We ran r²SCAN+rVV10 on defect chalcopyrite cadmium indium telluride (I-4) and found that its bulk over shear modulus is 1.93, its longitudinal sound speed is 2.90 km/s, its transverse sound speed is 1.61 km/s, its mean sound speed is 1.79 km/s, its Debye temperature is 163 K and its minimum lattice thermal conductivity is 0.32 W/(m K).